Calculated properties

crystal & symmetry & case & functional & result \\
\hline
triclinic C$_9$H$_7$P$_3$ & P$\bar{1}$ & - & r²SCAN & calculated smallest direct gap 1.339 eV \\
N & P63/mmc & - & r²SCAN+rVV10 & median energy of the optical transitions 12.12 eV \\
triclinic CaGe$_2$O$_5$ & P$\bar{1}$ & pressure: 3 GPa & HSE06 & calculated band gap 4.85 eV \\
Ti5C4O & R-3m & - & MACE-MPA-0 (machine-learned potential) & shear modulus (Hill average) 165.3 GPa; Young's modulus (Hill average) 404.1 GPa; elastic constant C11 483.9 GPa; elastic constant C12 127.7 GPa; elastic constant C13 130.3 GPa; elastic constant C33 440.6 GPa \\